Calculated properties

DD-r2SCAN run on HfO₂ (hafnium oxide) (#29), In dopant on a Hf site, N↑ − N↓ equivalent to 0 μB at q = -1 and 1 μB at q = -2 (remark: one charge is never the lowest (negative U)) finished: mass-weighted displacement ΔQ between the charge states (-1/-2) = 2.39 amu^½ Å, largest displacement of an atom between the charge states (-1/-2) = 0.28 Å